According to r2SCAN, the Rh-Pt-Zn compound RhPt6Zn (P4/mmm) has a DOS at the Fermi level of 1.12 per eV per atom.

According to r2SCAN, Ni6GeSb (P4/mmm) has an unscreened Drude ħω_p of 3.11 eV, a lowest principal unscreened plasma frequency of 2.87 eV, a lowest plasmon frequency of 17.77 eV, a quasi-static Q_LSPR (−ε1/ε2) at 633 nm of 0.55, a solar absorptance αs (opaque) of 37 % and a VLT (10 nm film) of 24 %.

At the HSE06 level, yttrium indium sulfide (Y7InS5) (Cmcm) shows a calculated band gap Eg of 0.00 eV.

According to r²SCAN+U, K2Cr3Cl2F6 (P21/c) has a convex hull distance ΔE_hull of 0.0 meV/atom and a density ρ of 3.03 g/cc.

According to r2SCAN, the W-Mn-Rh compound WMnRh2 (P4/mmm) has a saturation magnetization of 0.54 T and a spin polarisation P(EF) of -37 %.

At the r2SCAN level, Ag5Cu3HP4O16 (C2/c) shows a calculated band gap Eg of 0.83 eV.

According to r²SCAN+rVV10, C10H17BN4O5 (P21) has an electron band mass of 18.00 m_e.

According to r2SCAN, the Y-Rh-Al compound YRhAl2 (Cmcm) has an unscreened Drude ħω_p of 4.23 eV, a lowest principal unscreened plasma frequency of 3.68 eV, a lowest plasmon frequency of 15.00 eV, a quasi-static Q_LSPR (−ε1/ε2) at 633 nm of 0.23, a solar absorptance αs (opaque) of 42 % and a VLT (10 nm film) of 32 %.

At the r2SCAN level, Au6GeBi2 (P-3m1) shows a calculated band gap Eg of 0.00 eV.

At the r2SCAN level, the Zn-Al compound Zn5Al3 (R-3m) shows a DOS at the Fermi level of 0.28 per eV per atom.

According to r²SCAN+rVV10, Na6MnSe4 (P63mc) has an average atomic basin volume of sodium from Bader analysis of 10.3 Å3, an average atomic basin volume of manganese from Bader analysis of 14.5 Å3 and an average atomic basin volume of selenium from Bader analysis of 47.2 Å3.

At the r2SCAN level, erbium iridium boride (ErIr3B2) (P6/mmm) shows a reflectance at 450 nm of 46 %, a reflectance at 550 nm of 58 %, a reflectance at 633 nm of 53 % and a reflectance at 650 nm of 52 %.

According to r²SCAN+rVV10, Tl5SbSe4 (C2/m) has an electron band mass of 0.25 m_e.

At the r2SCAN level, the Ba-Ru-Ga compound BaRuGa3 (Cm) shows a DOS at the Fermi level of 0.13 per eV per atom.

According to r²SCAN+U shifted to the HSE06 gap, orthorhombic La2CoO4 has a RI (long-wavelength limit) of 2.15, an optical permittivity ε_opt of 4.61, an index of refraction at 589 nm of 2.20, an optical birefringence (λ → ∞) of 0.063, a double refraction for 589 nm light of 0.061 and an Abbe number of 28.

At the r2SCAN level, CuPO4 (C2/c) shows a mean atomic volume of 12.4 Å³ per atom.

At the r2SCAN level, Zr4SnC2Te (P-6m2) shows an ε″ (interband, 0.5 eV) of 33, an ε″ (interband, 0.75 eV) of 42, an ε″ (interband, 1 eV) of 32, an ε″ (interband, 1.25 eV) of 23, an ε″ (interband, 1.5 eV) of 20 and an ε″ (interband, 2 eV) of 13.

According to r²SCAN+U, sodium lithium manganese oxide (NaLi2MnO4) (Pmn21) has an effective density of states at the valence band edge at 300 K of 4.2e+20 per cm³, an energy separation to the next valence band of the same spin of 0.00 eV and a depth of the opposite-spin valence-band top below the VBM of 1.19 eV.

At the HSE06 level, C7H4FeN2O6 (Pna21) shows a calculated band gap Eg of 1.82 eV.

According to r²SCAN shifted to the HSE06 gap, PbYCuSe3 (Cmcm) has a RI (long-wavelength limit) of 3.03, an optical permittivity ε_opt of 9.18, an index of refraction at 589 nm of 3.48, an optical birefringence (λ → ∞) of 0.162, a double refraction for 589 nm light of 0.269 and a photon energy hν at the 1 per micron onset of direct absorption of 2.23 eV.

At the r2SCAN level, the Mo-Ni-Zn compound MoNi3Zn2 (P4/mmm) shows a reflectance at 450 nm of 52 %, a reflectance at 550 nm of 60 %, a reflectance at 633 nm of 63 % and a reflectance at 650 nm of 62 %.

According to r2SCAN, the Y-Au-Zn-Al compound YAu4ZnAl2 (R-3m) has an ωp of 5.89 eV, a square root of the mean-square Fermi velocity of 8.54 ×10⁵ m/s, a bulk resistivity × electron mean free path of 12.6 ×10⁻¹⁶ Ω m², a minimum plasma frequency of 4.63 eV, a ħω_p (max) of 6.42 eV and a resistivity scaling figure of merit ρλ for the best axis of 10.9 ×10⁻¹⁶ Ω m².

At the r²SCAN+U shifted to the HSE06 gap level, lithium magnesium tungsten fluoride (LiMgWF6) (P-31c) shows a RI at 589 nm (polarization ⊥ c) of 1.56 and a refractive index nc at 589 nm of 1.54.

According to r2SCAN, Y8NiSe3S4 (R-3m) has a volume-normalised absorption cross-section of a small spherical particle in water over 400–700 nm of 28 μm²/μm³ and a volume-normalised absorption cross-section of a small spherical particle in water over 700–1350 nm of 12 μm²/μm³.